DFT results

Al6Si5 in R-3c by HSE06 hybrid DFT => minimum optical phonon frequency ω_min at the Γ point (imaginary modes negative) 76.84 cm⁻¹
CuBa2O2F2 in I4/mmm, [110], [001] shear strain component = +3.6% by r2SCAN meta-GGA => minimum optical phonon frequency ω_min at the Γ point (imaginary modes negative) 83.46 cm⁻¹
GaInCa2N2 in P4mm, under an applied pressure of 3 GPa by HISS => minimum optical phonon frequency ω_min at the Γ point (imaginary modes negative) 110.0 cm⁻¹
RuPt2 in P-3m1 by BEEF-vdW => minimum optical phonon frequency ω_min at the Γ point (imaginary modes negative) 72.69 cm⁻¹
TiSi2-type TiGe2, biaxial ε∥ = -2%, (100) plane by HSE06 hybrid DFT => minimum optical phonon frequency ω_min at the Γ point (imaginary modes negative) 93.95 cm⁻¹
CdCsSbCl6 in P312 by PET-OMat-S (machine-learned potential) => minimum optical phonon frequency ω_min at the Γ point (imaginary modes negative) 30.77 cm⁻¹
PtSnS2TeSe in C2/m, uniaxial strain ε = -2.4% along [010] by r2SCAN+D3(BJ) => minimum optical phonon frequency ω_min at the Γ point (imaginary modes negative) 69.49 cm⁻¹
Zn4Cu6VTa in I4/mmm, [110], [001] shear strain component = +3.6% by PET-OMAD-S (machine-learned potential) => minimum optical phonon frequency ω_min at the Γ point (imaginary modes negative) 83.39 cm⁻¹